With HSE06, we obtain for V_Si near the polar-face nitrided SiO2–4H-SiC interface (1.3 Å into the 4H-SiC from interface 2, the C face, (000-1), of 4H-SiC against nitrided SiO2, at a site bonded to 2 C + 2 N, Fermi level at the VBM of 4H-SiC, against Si) (remark: one site in one model; the defect moves or rebonds away from this site; includes a wider rearrangement of the stack; not converged with the cell's size; not checked against measurements) a formation energy (q = +2) of 1.52 eV and a formation energy (q = +1) of 3.17 eV.

Calculations on Ni(cyclo[C(CHCH3)CHCHCHCH])(EtCp) adsorbed on Al-terminated Ni2Al3(10-11) with RPBE//rev-vdW-DF2 (remark: the same calculation in rev-vdW-DF2 missed its lab check; some starts fell apart, so it may be short-lived) yield a formation energy w.r.t. Ni(s) + CH4(g) + H2(g) of 14.86 eV.

Calculations on AlH(CH3)/Al-terminated Al3Ti(110) with an F precoverage of 15.0 nm⁻² (1.4 nm² surface supercell) with r²SCAN+rVV10//rev-vdW-DF2 (remark: the same calculation in rev-vdW-DF2 missed its lab check on clean surfaces; the surface itself rearranges; the layer has a lower arrangement that the search missed; may include a further rebuilding of the surface) yield a formation energy from bulk Al and gaseous CH4 of -0.21 eV.

Calculations on B(ads) on Ru(0001) predosed with B to 23.9 atoms per nm² (1.59 nm² surface supercell) with RPBE//rev-vdW-DF2 (remark: the same calculation in rev-vdW-DF2 missed its lab check on clean surfaces; the search may have missed a lower arrangement of the layer) yield a ΔE_f [BH3(g)/H2(g) reference] of -1.10 eV.

With RPBE//rev-vdW-DF2, we obtain for CH2 adsorbed on Si-terminated MnP-structured RhSi(011) (b < a < c) precovered with 15.2 Si nm⁻² (1.58 nm² surface supercell) (remark: the same calculation in rev-vdW-DF2 missed its lab check on clean surfaces; an adsorbed state may be short-lived) a ΔE_f [CH4(g)/H2(g) reference] of 0.45 eV and an adsorption energy penalty vs. the clean surface (positive = weaker binding) of -0.88 eV.

With optB88-vdW//rev-vdW-DF2, we obtain for the cyclic adsorbate cyclo[CH2CH2CH2CH2CH2CH2CH2CH] on a Rh(100) slab (remark: the same calculation in rev-vdW-DF2 missed its lab check) a ΔE_f [CH4(g)/H2(g) reference] of 5.03 eV.

With r2SCAN, we obtain for a vacant oxygen site near the boundary between amorphous SiO2 and the (-201) face of β-phase Ga2O3 (1.7 Å into the β-Ga2O3 from interface 2, at a site bonded to 3 Ga, Fermi level at the VBM of β-Ga2O3, against O2 molecules) (remark: one site in one model; a nearby site is lower; a lower state of another sort isn't counted; not converged with the cell's size; not checked against measurements) a formation energy (q = +2) of -0.05 eV.

With r²SCAN+rVV10//rev-vdW-DF2, we obtain for SiH3SiHSiH3 adsorbed on Si-terminated NbSi2(10-12) precovered with 13.7 Si per nm² (1.53 nm² cell) (remark: the same calculation in rev-vdW-DF2 missed its lab check on clean surfaces; the layer has a lower arrangement that the search missed) a ΔE_f [SiH4(g)/H2(g) reference] of -0.99 eV.

With r2SCAN, we obtain for a neutral Ti vacancy in TiC (Fm-3m) (remark: not checked against measurements; the vacancy reconstructs) a formation energy referenced to bulk Ti of 6.41 eV.

Calculations on the H interstitial at Si3N4/polar GaN interfaces (3.7 Å into the GaN from interface 1, the Ga face, (0001), of GaN against Si3N4, bonded to 1 N at charge +1, bonded to 2 Ga at charge -1, Fermi level at the VBM of GaN, against H2 molecules) with HSE06 (remark: one site in one model; its depth differs with its charge; not checked against measurements) yield a formation energy (q = -1) of 4.89 eV.

Calculations on a vacant oxygen site near the boundary between amorphous Al2O3 and the (-201) face of β-phase Ga2O3 (1.4 Å into the amorphous Al2O3 from interface 1, at a site bonded to 3 Al, Fermi level at the VBM of β-Ga2O3, against O2 molecules) with r2SCAN (remark: one site in one model; not checked against measurements) yield a formation energy (q = +1) of 4.51 eV and a formation energy (q = 0) of 7.20 eV.

With rev-vdW-DF2, we obtain for HfH(cyclo[CCHCHCHCH])Cp(NH) adsorbed on Hf/N-terminated HfN(100) (remark: this method missed its lab check) a formation energy referenced to solid Hf and gas-phase CH4, NH3 and H2 of 5.98 eV.

Calculations on F on O's site in amorphous In-Ga oxide (In:Ga = 3:1) (at an O site originally bonded to Ga at 1.89 Å, Ga at 1.98 Å, In at 2.15 Å, In at 2.45 Å, Fermi level at the conduction band minimum, against ½F2 and ½O2) with HSE06 (relaxed in HSE06) (remark: a learned potential made the glass; not checked against measurements; one site in one model; includes a lasting rearrangement of the glass) yield a defect formation energy, q = +1 of -1.10 eV.

With r²SCAN+rVV10//rev-vdW-DF2, we obtain for RuO on the Al/Ru-terminated (110) surface of RuAl (remark: the same calculation in rev-vdW-DF2 missed its lab check; some starts fell apart, so it may be short-lived; the slab's lower magnetic state isn't used) a formation energy w.r.t. Ru(s) + H2O(g) + H2(g) of 1.44 eV.

With HSE06, we obtain for Si interstitial defect near the interface between SiO2 and the underlying Si3N4 (1.8 Å into the amorphous SiO2 from interface 1, bonded to 1 N + 2 O + 1 Si at charge +2, bonded to 2 O + 2 Si at charge 0, Fermi level at the VBM of amorphous Si3N4, against Si) (remark: one site in one model; includes a wider rearrangement of the stack; the defect moves or rebonds away from this site; not converged with the cell's size; not checked against measurements) a formation energy (q = +2) of -1.29 eV.

Calculations on CHCC on Al/Cu-terminated η2-CuAl(001) (axis setting b < c < a) with optB88-vdW//rev-vdW-DF2 (remark: the same calculation in rev-vdW-DF2 missed its lab check) yield a ΔE_f [CH4(g)/H2(g) reference] of 4.71 eV.

With HSE06, we obtain for Cl on O's site in amorphous Ga-Zn oxide (Ga:Zn = 2:1) (mean over sites, Fermi level at the conduction band minimum, against ½Cl2 and ½O2) (remark: a learned potential made the glass; not checked against measurements; some of its traps are shallow in r2SCAN, and may ionise in a larger cell) a defect formation energy, q = -1 of 2.90 eV.

Calculations on Ta(CH3)Cl2 on N-terminated ε-TaN(10-11) with rev-vdW-DF2 (remark: this method missed its lab check) yield a formation energy referenced to solid Ta and gas-phase CH4, HCl and H2 of -3.71 eV.

Calculations on Hf-site Zn near the a-HfO2/a-InGaZn4O7 interface (1.0 Å into amorphous HfO2 from interface 2, site bonded to 7 O, E_F at the VBM of amorphous InGaZn4O7, vs hcp Zn and hcp Hf) with HISS (remark: one site in one model; includes a wider rearrangement of the stack; not converged with the cell's size; a hybrid's energy for a metal is a doubtful reference; not checked against measurements) yield a formation energy (q = +2) of 5.75 eV.

Calculations on oxygen vacancy in amorphous In–W–O (In:W = 5:1) (mean over sites, E_F = E_c, versus ½O2) with HSE06 (relaxed in HSE06) (remark: a learned potential made the glass; not checked against measurements; single trapped electrons weren't searched, and may be lower in hybrids) yield a defect formation energy, q = +2 of 3.40 eV.

Calculations on the H interstitial at Si3N4/polar Al0.25Ga0.75N interfaces (2.0 Å into the amorphous Si3N4 from interface 2, the N face, (000-1), of Al0.25Ga0.75N against Si3N4, bonded to 1 N at charge +1, bonded to 1 N at charge -1, Fermi level at the VBM of Al0.25Ga0.75N, against H2 molecules) with HISS (remark: one site in one model; the defect moves or rebonds away from this site; the H stays a proton, with its electrons on the stack's own atoms; not checked against measurements) yield a formation energy (q = 0) of 0.18 eV.

Calculations on O vacancy in the vicinity of the a-HfO2/a-La2O3 interface (mixed Hf/La coordination (3 Hf, 1 La), 0.4 Å inside a-HfO2 from interface 2, E_F at the top of the a-La2O3 valence band, μ set by molecular O2) with HISS (remark: one site in one model; not checked against measurements) yield a formation energy (q = 0) of 6.80 eV and a formation energy (q = -1) of 11.56 eV.

Calculations on Cl-doped amorphous In-Zn-O (one Cl_O, In:Zn = 5:1) (site: O, original coordination: 3 In (2.04, 2.07, 2.11 Å), Fermi level: CBM, reference states: ½Cl2 and ½O2) with HISS (remark: a learned potential made the glass; not checked against measurements; one site in one model; it settled at another place or with other bonds) yield a defect formation energy, q = +1 of 0.74 eV.

Calculations on H_i near HfO2/Ga-terminated GaAs(001) (0.1 Å into the GaAs from interface 2, the lower cation-terminated (001) face of GaAs against HfO2, bonded to 1 O at charge +1, bonded to 1 Ga + 1 Hf at charge -1, Fermi level at the VBM of GaAs, against H2 molecules) with HSE06 (remark: one site in one model; the H stays a proton, with its electrons on the stack's own atoms; not checked against measurements) yield a formation energy (q = 0) of 0.92 eV.

Calculations on SiH3SiHSiH3 adsorbed on Si-terminated C54-TiSi2(111) precovered with 10.3 CH3 per nm² (1.36 nm² cell) with optB88-vdW//rev-vdW-DF2 (remark: the same calculation in rev-vdW-DF2 missed its lab check on clean surfaces; the surface itself rearranges; the layer has a lower arrangement that the search missed; may include a further rebuilding of the surface) yield a ΔE_f [SiH4(g)/H2(g) reference] of 0.88 eV.

With r²SCAN+rVV10, we obtain for an S vacancy near the interface of amorphous Al2O3 on monolayer MoS2 (1.5 Å into the monolayer MoS2 from interface 1, at a site bonded to 3 Mo, Fermi level at the VBM of monolayer MoS2, against orthorhombic S8) (remark: one site in one model; not checked against measurements) a formation energy (q = 0) of 3.05 eV and a formation energy (q = -2) of 6.14 eV.

With HISS, we obtain for interstitial hydrogen near the interface of SiO2 with Si0.5Ge0.5(001) pseudomorphically strained to Si (0.9 Å into the amorphous SiO2 from interface 2, bonded to 1 O at charge +1, bonded to 1 Si at charge -1, Fermi level at the VBM of Si0.5Ge0.5, against H2 molecules) (remark: one site in one model; not checked against measurements) a formation energy (q = +1) of 0.90 eV and a formation energy (q = -1) of 1.99 eV.

With r2SCAN, we obtain for O-vacancy defect near the interface between GeO2 and Ge(001) (4.8 Å from interface 1 on the amorphous GeO2 side, bonded to 2 Ge atoms, E_F at the valence-band top of Ge, relative to molecular O2) (remark: one site in one model; not checked against measurements) a formation energy (q = +1) of 4.23 eV, a formation energy (q = 0) of 3.60 eV and a formation energy (q = -1) of 4.54 eV.

Calculations on SiH3 adsorbed on Si-terminated PtSi(011) (axes b < a < c) precovered with 3.8 CH3 per nm² (1.58 nm² surface supercell) with rev-vdW-DF2 (remark: this method missed its lab check on clean surfaces) yield a ΔE_f [SiH4(g)/H2(g) reference] of -0.87 eV and an adsorption energy penalty vs. the clean surface (positive = weaker binding) of 0.03 eV.

Calculations on NH2 adsorbed on the Mo(110) surface precovered with 1.8 × 10^14 CH2CHCHCH2/cm² (1.12 nm² surface supercell) with rev-vdW-DF2 (remark: this method missed its lab check on clean surfaces; the layer has a lower arrangement that the search missed) yield a ΔE_f [NH3(g)/H2(g) reference] of -1.29 eV and an adsorption energy penalty vs. the clean surface (positive = weaker binding) of -0.04 eV.

Calculations on O-vacancy defect near the interface between SiO2 and Ge(001) (5.3 Å into the amorphous SiO2 from interface 2, at a site bonded to 2 Si, Fermi level at the VBM of Ge, against O2 molecules) with r2SCAN (remark: one site in one model; not checked against measurements) yield a formation energy (q = +2) of 9.22 eV, a formation energy (q = +1) of 8.28 eV and a formation energy (q = 0) of 5.21 eV.

With HSE06, we obtain for amorphous indium gallium zinc oxide (In:Ga:Zn = 1:3:2 in atomic ratio) with interstitial oxygen (at a site where it rests at charge 0 as a peroxide ion, with O bonded to Ga at 1.88 Å, Zn at 2.05 Å, and O bonded to Zn at 2.13 Å, In at 2.21 Å, Fermi level at the conduction band minimum, against ½O2) (remark: a learned potential made the glass; not checked against measurements, and a related check on crystals missed; a single hole may be bound too weakly; one site in one model) a defect formation energy, q = -1 of 0.22 eV.